Calculated properties

formula & symmetry & system & method & result \\
\hline
Pd3W & No. 166 & - & DFT-r2SCAN & net moment 0.00 μB per atom \\
HfMo7N12 & No. 8 & - & DFT-r2SCAN & volume 11.3 Å³ per atom \\
layered CrLiO2 & No. 166 & - & DFT-r2SCAN & density 4.35 g/cm³; cohesive energy 5.11 eV/atom \\
S18Sc17Se18Sn & No. 1 & - & DFT-r2SCAN & volume 21.7 Å³ per atom \\
C5LuW3Zr & No. 31 & - & DFT-r2SCAN & volume 11.4 Å³ per atom \\
Mg2SSe & No. 62 & (101) face & DFT-r2SCAN & surface energy 0.52 J/m² \\
BaHfN3PaSi & No. 63 & - & r2SCAN+rVV10 & net moment 0.00 μB per atom \\
Ba4Bi4HfK4O24Sn3 & No. 69 & - & DFT-r2SCAN & shear modulus 93 GPa; Young's modulus 227 GPa \\